DFT results

Ag₃Zn₂Al₂ intermetallic (P1̄); r²SCAN; unscreened plasma energy of free electrons 7.35 eV; least unscreened plasma energy over polarisations 6.50 eV; lowest plasmon 10.54 eV; plasmonic quality −ε1/ε2 at 633 nm 0.86; sunlight absorbed by an opaque piece 21 %; daylight through a 10 nm film 16 %
rubidium beryllium titanium selenide (Rb₂BeTiSe₄) (Fddd); r²SCAN+rVV10; nearest neighbours (Be–Se) 2.28 Å; nearest neighbours (Ti–Se) 2.37 Å; nearest neighbours (Rb–Se) 3.51 Å